- Ag4Al5Ni in Pm, No. 6, neutral point defect V_Al (site 4 of 5), vs. pure elements, 40 atoms/cell: PBEsol E_f 0.7 eV
- RhY3Zn2 in P4/mmm, No. 123: optB88-vdW density of states N(E) averaged over approximately EF ± 0.4 eV 0.725 states/eV per atom
- theta-NTa in P-6m2, No. 187, point defect Cd_Ta, 1 out of 18: PBEsol ΔE_sub 5.4 eV
- Ag2Br6Cr in R-3, No. 148, sheet, 2L: r2SCAN+rVV10 total magnetic moment per atom 0.2 Bohr magnetons per atom
- As2PtRb4 in R-3m, No. 166: TM density of states N(E) averaged over approximately EF ± 0.4 eV 0.685 states/eV per atom
- Ca3Au2AgIn3 in P31m, neutral Au-on-In antisite, 27-atom cell: r2SCAN+D3(BJ)+SOC density of states N(E) averaged over approximately EF ± 0.4 eV 0.454 states/eV per atom
- Cd2MgO4Zn in C2/m, No. 12, neutral point defect Cd_Zn, 32 atoms per supercell: LDA theoretical largest eigenvalue gap in the neighborhood of the Fermi level 0.497 eV, theoretical electronic gap between occupied and empty levels 0.497 eV
- Ti3TaCoAl5 in P4mm, neutral Al-on-Ti antisite (site 2 of 3), 40-atom cell: r2SCAN+SOC density of states N(E) averaged over approximately EF ± 0.4 eV 0.613 states/eV per atom
- Al4CuNi4Pt(010) surface in Amm2, No. 38, 7.6 Å thin film: BEEF-vdW density of states N(E) averaged over approximately EF ± 0.2 eV 0.564 states/eV per atom
- Ga2SeTe2 in Cc, No. 9: PET-OMat-S+D3(BJ) (machine-learned potential) formation energy -0.4 eV per atom
- Ba2MnO4 in I4/mmm, Pb substituting for Ba, 1 in 10: HSE12s (remark: not the ground state) density of states N(E) averaged over approximately EF ± 0.4 eV 0.054 states/eV per atom, electron spin polarization in an energy window around EF 25.87 %, net spin magnetic moment per cell 15 μB, largest local spin magnetic moment μ_spin 2.857 μB
- FeMnTi2(110) surface in Fm-3m, No. 225, 8.3 Å thin film: r²SCAN (remark: doubtful) density of states N(E) averaged over approximately EF ± 0.2 eV 0.875 states/eV per atom, electron spin polarization in an energy window around EF -38.40 %, largest local spin magnetic moment μ_spin 3.389 μB
- 6H-BaRuO3 in P63/mmc, Rb substituting for Ba (site 1 of 2), 1 in 6: HSE06 ΔE_sub 3.9 eV
- Zr2Ir in I4/mcm, (101) surface, 4.3 Å film: r²SCAN density of states N(E) averaged over approximately EF ± 0.2 eV 1.157 states/eV per atom
- TiMn2S6 in P-3m1, Cl substituting for S (site 2 of 3), 1 in 24: rVV10 unit cell dimension a 3.399 Å, lattice constant c 16.82 Å, average of the 3 shortest interatomic distances from the doping site 2.468 Å, change in average atomic volume 0.766 %
- Ta4NbCN4 in P3m1, Sb substituting for Nb, 1 in 4: LDA density of states N(E) averaged over approximately EF ± 0.4 eV 0.321 states/eV per atom
- Nb3Ru5Ta2 in P2/m, No. 10, neutral point defect V_Ta, 30 atoms per supercell: r²SCAN mean outward relaxation of the nearest neighbours around the defect 0.034 Å, max. displacement of host atoms 0.350 Å
- hexagonal-diamond Ge in P63/mmc, N substituting for Ge, 1 in 48: PET-OMat-S (machine-learned potential) ΔE_sub 1.9 eV
- AsGa5InNP4 in R3, No. 146: PET-OMAD-S (machine-learned potential) formation energy -0.3 eV per atom
- Ga2In9Mg in P4/mmm, No. 123: HSE06 density of states N(E) averaged over approximately EF ± 0.4 eV 0.368 states/eV per atom
- Al6NiRh3(11-20) surface in P3m1, No. 156, 6.2 Å thin film: PBEsol surface formation energy 1.8 J/m²
- HfS2Se2V in C2/m, No. 12, sheet, 2L: rVV10 average nearest-neighbor distance 2.492 Å, thickness between the outermost atoms 9.151 Å, mean interlayer distance 5.966 Å
- CGeSi6 in Amm2, No. 38, neutral point defect V_Si (next to 1 C), vs. pure elements, 64 atoms/cell: PBEsol E_f 1.6 eV
- MoCu3Se4 in P-43m: PBEsol density of states N(E) averaged over approximately EF ± 0.4 eV 0.773 states/eV per atom